Simulation summary

Formula  Case  Theory  Remark  Ground-state q_Bader(N) [e]  q_Bader(N) with the core hole (hole charge included) [e]  Bader electrons gained by the adsorbate upon core-hole creation (overestimates the charge transfer)
hydroxylated (010) surface of β-Ga2O3 with OH densities of 5.8 nm⁻² (terminal) and 5.8 nm⁻² (bridging)  N atom (in C11H25HfN3; bonded to H, 2 C and Hf; donating an H bond to O) of reacted HfCp(NMe2)3 (turned into C11H25HfN3 (with H2 from the slab, on O)), adsorbate coverage of 0.73 per nm²  r2SCAN on r2SCAN+rVV10 geometries  other products may be lower  -1.22  -1.23  0.11